First-principles data

compound  symmetry  case  functional  remark  result
c-BN  -  interstitial Au atom  r²SCAN  the guest may have taken a host atom's site  distance from the Au atom to its nearest neighbour, N (charge +2) 1.92 Å; distance from the Au atom to its nearest neighbour, N (charge +1) 1.95 Å; distance from the Au atom to its nearest neighbour, N (charge -1) 1.93 Å
Si2CN4  Aea2  Au dopant on a C site  HSE  -  distance from the Au atom to its nearest neighbour, N (charge -3) 2.03 Å; displacement of the Au atom from the lattice site (charge -3) 0.77 Å
ordered In0.125Al0.875N  Cm  interstitial Au atom, atomically ordered alloy  r²SCAN  this charge state isn't settled  distance from the Au atom to its nearest neighbour, N (charge 0) 2.09 Å